Calculated properties

Cd<sub>2</sub>Mg<sub>4</sub>YLa in #123 by HSE12 → density of states N(E) averaged over approximately E<sub>F</sub> ± 0.4 eV 0.351 states/eV per atom, G<sub>Hill</sub> 28.24 GPa, Hill Young's modulus E<sub>H</sub> 69.96 GPa, elastic constant C<sub>11</sub> 89.61 GPa, elastic constant C<sub>12</sub> 14.27 GPa, elastic constant C<sub>13</sub> 32.09 GPa
CuHg2BS4 in I-4, (100) surface, 5.4 Å film by HSE → E<sub>vac</sub> − E<sub>VBM</sub> 6.13 eV
ordered Mg<sub>0.5</sub>Cd<sub>0.5</sub>S(110) surface in #26, 14.1 Å film by PET-OMat-S (machine-learned potential) → E<sub>surf</sub> 0.42 J/m²
CaBi2S4, sheet by HSE → E<sub>vac</sub> − E<sub>VBM</sub> 7.02 eV
RhLa<sub>2</sub>Si<sub>3</sub> in #191, Si-site Ge (Ge<sub>Si</sub>), 1 in 12 by GGA-PBEsol → density of states N(E) averaged over approximately E<sub>F</sub> ± 0.4 eV 0.463 states/eV per atom
AgMgBaGe<sub>2</sub> in #119 by PBEsol+D3(BJ) → density of states N(E) averaged over approximately E<sub>F</sub> ± 0.4 eV 0.283 states/eV per atom
VTiZrSe<sub>6</sub> in #8 by r2SCAN+D3(BJ) → bulk modulus B 34 GPa
Y2FePt3Si4 in C222, Ga substituting for Si (site 1 of 3), 1 in 12 by r2SCAN+SOC (remark: doubtful: the average over energy may be far from the value at the Fermi level itself, and can even change the other way) → density of states N(E) averaged over approximately E<sub>F</sub> ± 0.4 eV 0.387 states/eV per atom
Sb<sub>2</sub>AsS<sub>2</sub> in #12, As-site Be (Be<sub>As</sub>), 1 in 6 by HSE06+D3(BJ) (remark: doubtful: a missing or small moment may come from starting with too little spin, or none) → calculated energy separation between the highest filled and lowest empty states 0.000 eV
TiNaCs<sub>2</sub>F<sub>6</sub>(110) surface in #225, 6.2 Å film by GGA-PBEsol → electron affinity 1.78 eV
Ga<sub>2</sub>Gd(11-20) surface in #191, 4.2 Å film by HSE (remark: doubtful: it includes the strain energy of another functional's geometry) → E<sub>surf</sub> 1.34 J/m²
BaAuIn2Ge in I4mm by r2SCAN+SOC → V/N 25.8 A^3/atom
Mo<sub>5</sub>W<sub>2</sub> in #139 by r2SCAN+D3(BJ) → density of states N(E) averaged over approximately E<sub>F</sub> ± 0.4 eV 0.538 states/eV per atom
BiAg<sub>3</sub>Te<sub>4</sub> in #12, neutral Te vacancy (V<sub>Te</sub>) (next to 4 Ag and 2 Bi), 24-atom cell by r²SCAN → density of states N(E) averaged over approximately E<sub>F</sub> ± 0.4 eV 0.353 states/eV per atom
LaBaNO(11-20) surface in #160, 5.7 Å film by HISS → electron affinity 1.15 eV
FeTa in #221, neutral Ta vacancy (V<sub>Ta</sub>), 32-atom cell, Ta-rich by MACE-MPA-0 (machine-learned potential) → ΔE<sub>f</sub> 2.20 eV